Calculated properties

Task: estimate the r²SCAN+rVV10 result for CaAgSeI (space group R-3m).
Answer: 4d-projected electron count per Ag site in the occupied bands 9.9, occupied Ag 4d band centre relative to the VBM -3.36 eV, 4p-projected electron count per Se site in the occupied bands 5.2, occupied Se 4p band centre relative to the VBM -2.39 eV, 5p-projected electron count per I site in the occupied bands 5.7 and occupied I 5p band centre relative to the VBM -1.82 eV

Q: What does r²SCAN+rVV10 give for K2Hg3Sn2S8 (space group Aea2)?
A: The electric field gradient V_zz at K is -0.57 ×10²¹ V/m², the η_Q(K) is 0.74, the abs(C_Q) for K is 0.828 MHz, the max. NQR freq. (K) is 0.450 MHz, the electric field gradient V_zz at Sn is -5.86 ×10²¹ V/m² and the η_Q(Sn) is 0.88.

Task: estimate the r²SCAN+rVV10 result for NaAcSe2 (space group I41/amd).
Answer: first-neighbor distance r(Ac–Se) 3.09 Å and first-neighbor distance r(Na–Se) 3.09 Å

Task: estimate the r²SCAN+U result for FeScF6 (space group Fm-3m).
Answer: splitting between the top valence band and the next same-spin band 0.00 eV

Task: estimate the r²SCAN+U+rVV10 result for RbMnI3 (space group P-1).
Answer: first-neighbor distance r(Mn–I) 2.65 Å and first-neighbor distance r(Rb–I) 3.63 Å

Q: What does r²SCAN give for Ca5Pt2Au2 (space group Cmce)?
A: The density of states at the Fermi level with spin-orbit coupling is 0.47 per eV per atom.

Q: What does r²SCAN give for Gd2SiO4Te (space group Pbcm)?
A: The elastic tensor component C11 is 224 GPa, the elastic tensor component C12 is 95.0 GPa, the elastic tensor component C13 is 72.4 GPa, the elastic tensor component C22 is 197 GPa, the elastic tensor component C23 is 69.1 GPa and the elastic tensor component C33 is 183 GPa.

Q: What does r²SCAN+U give for Ba3ZnW2O9 (space group C2)?
A: The size of the spin moment per tungsten atom with spin-orbit interaction included is 0.38 μB.

Task: estimate the r²SCAN result for tetragonal Lu2Ge2O7.
Answer: ∂E_g/∂p 28.9 meV/GPa, theoretical volume deformation potential of the band gap a_V -4.55 eV, theoretical V(∂E_g^dir/∂V) -4.55 eV and modulus of hydrostatic compression 157 GPa

Q: What does r²SCAN give for Ti4SnSiC2 (space group P-6m2)?
A: The 3d-projected electron count per Ti site in the occupied bands is 2.9, the centre of gravity of the occupied Ti 3d states with respect to the Fermi energy is -2.64 eV, the 5s-projected electron count per Sn site in the occupied bands is 1.4, the centre of gravity of the occupied Sn 5s states with respect to the Fermi energy is -7.90 eV, the 5p-projected electron count per Sn site in the occupied bands is 2.9 and the 3p-projected electron count per Si site in the occupied bands is 2.9.

Q: What does r²SCAN+rVV10 give for CsKGa2Br8 (space group R-3)?
A: The 4p-projected electron count per Ga site in the occupied bands is 1.6, the 4p-projected electron count per Br site in the occupied bands is 5.4 and the occupied Br 4p band centre relative to the VBM is -1.08 eV.

Q: What does r²SCAN give for UPS (space group P4/nmm)?
A: The bulk elastic modulus is 93 GPa.

Q: What does r²SCAN give for SrPdCuGa2 (space group P4/nmm)?
A: The imaginary dielectric function ε_2 (interband only) at 0.5 eV is 57, the imaginary dielectric function ε_2 (interband only) at 0.75 eV is 54, the imaginary dielectric function ε_2 (interband only) at 1 eV is 39, the imaginary dielectric function ε_2 (interband only) at 1.25 eV is 30, the imaginary dielectric function ε_2 (interband only) at 1.5 eV is 25 and the imaginary dielectric function ε_2 (interband only) at 2 eV is 12.

Q: What does r²SCAN+rVV10 shifted to the HSE06 gap give for C13H14N2O3S (space group P-1)?
A: The principal refractive index at 589 nm (44° from b) is 1.76, the principal refractive index at 589 nm (axis inclined 44° to c) is 1.82 and the index of refraction at 589 nm along a principal axis tilted 17° from a is 2.11.

Task: estimate the r²SCAN+rVV10 result for In(SeO3)Cl (space group Pbca).
Answer: mean Bader atomic volume of indium 12.2 Å^3, mean Bader atomic volume of selenium 14.7 Å^3, mean Bader atomic volume of chlorine 30.1 Å^3 and mean Bader atomic volume of oxygen 14.3 Å^3

Q: What does r²SCAN give for BaPdAuIn2 (space group P4/nmm)?
A: The unscreened Drude ħω_p is 4.39 eV, the minimum principal-axis bare plasma energy ħω_p,min is 3.17 eV, the energy of the lowest-lying plasmon is 9.98 eV, the LSPR quality factor −ε′/ε″ (λ = 633 nm) is 0.92, the solar absorptivity of the opaque material is 34 % and the daylight transmittance of a 10 nm film is 38 %.